DFT results

Formula	System	Method	TS Ni···O distance (bond cleavage) [Å]	Magnitude of the imaginary vibrational wavenumber at the saddle point, slab kept rigid [cm^-1]	Q_ads^TS (Bader, net) [e]	Zero-point energy correction to the forward activation energy [eV]
O loss from NiO(MeC(NMe)2)* on Ni(111) giving Ni(MeC(NMe)2)* + O*	Me-amd: N,N'-dimethylacetamidinate	rev-vdW-DF2	2.39	83	-0.96	0.02